First-principles data

Calculations on Ba<sub>2</sub>Ag<sub>3</sub>Se<sub>2</sub>S<sub>2</sub> (I4/mmm, #139) with PET-MAD-S 1.6 (machine-learned potential) (remark: without LO-TO splitting) yield an ω<sub>max</sub>(Γ) of 382 cm-1.

With DFT (PBEsol), we obtain for Pd2CuSn (P4/mmm) a bulk modulus B<sub>0</sub> of 166 GPa.

Calculations on Cd4GeSTe4 (I4mm) with SevenNet-0 (machine-learned potential) yield a cell volume per atom of 29.0 Å3/atom.

Calculations on C<sub>6</sub>H<sub>8</sub>Cl<sub>6</sub>Cu<sub>2</sub>N<sub>4</sub> (P-1, #2) (-0.8% biaxial strain in the (001) plane) with HSE06+D3(BJ) (remark: not the ground state) yield a maximum site-projected spin moment of 0.638 μ_B.

With hybrid DFT (HSE06), we obtain for Ga<sub>3</sub>N<sub>2</sub>As (R32, #155) a calculated band gap of 2.45 eV.

With DFT (PBEsol), we obtain for Ag<sub>2</sub>CuSn (P4/mmm, #123) a Debye temperature from elastic constants of 225.8 K.

Calculations on Re2S3Se (R3m) with HSE06+D3(BJ) yield a calculated band gap of 0.00 eV.

Calculations on Mn2Co3Si (Cmmm) (-3% biaxial strain in the (001) plane) with SevenNet-0 (machine-learned potential) yield an energy difference ΔE with respect to the unstrained lattice of 4.321 meV/atom and a ⟨σ<sub>∥</sub>⟩ (tension positive) of -1.343 GPa.

With DFT (r2SCAN), we obtain for Ti<sub>2</sub>TaMoGeSi (Pm, #6) (+3.6% shear strain between [001] and [010]) a DOS within ~0.4 eV of E<sub>F</sub> of 0.657 states/eV per atom, an energy difference ΔE with respect to the unstrained lattice of 9.017 meV/atom and a shear stress of 4.950 GPa.

Calculations on Au<sub>6</sub>PNbS<sub>8</sub> (P-4m2, #115) (on the lattice of Ag6PNbS8) with DFT (r2SCAN) yield a calculated minimum direct band gap of 0.585 eV.

With HLE17, we obtain for Y<sub>4</sub>SiSe<sub>3</sub> (I4/mmm, #139) a calculated band gap of 0.00 eV.

Calculations on Zr<sub>3</sub>S<sub>2</sub>Se<sub>2</sub>Te<sub>2</sub> (P3m1, #156) (P3m1 order with 18% unlike pairs) with r²SCAN+D3(BJ) (remark: doubtful: a label or description may not fit the structure that was computed) yield an energy difference ΔE with respect to the P3m1 arrangement having 16% dissimilar-atom pairs of -22.87 meV/atom.

Calculations on 3R-NbS2 (R3m) with rev-vdW-DF2 yield an average Fermi velocity of 2.264 10⁵ m/s.

With non-SCC DFTB+LJ (tight binding), we obtain for C20H10N2 (P-1) (at 6 GPa) (remark: doubtful) a m<sub>e</sub>* of 7.43 mₑ.

Calculations on Pt3ZnPbSb (Cm) with hybrid DFT (HSE06) yield a DOS within ~0.4 eV of E<sub>F</sub> of 0.298 states/eV per atom.

With DFT (r2SCAN), we obtain for MnFe<sub>9</sub>CoPt (P4mm, #99) a total magnetic moment per atom of 2.53 Bohr magnetons per atom.